Simulation summary

[SevenNet-l3i5 (machine-learned potential)] LiScO2 in R-3m (remark: without LO-TO splitting): highest phonon wavenumber at q = 0 (without LO–TO splitting) = 808 cm^-1
[WC] Cu3Ga in Fm-3m: enthalpy of formation = -0.10 eV per atom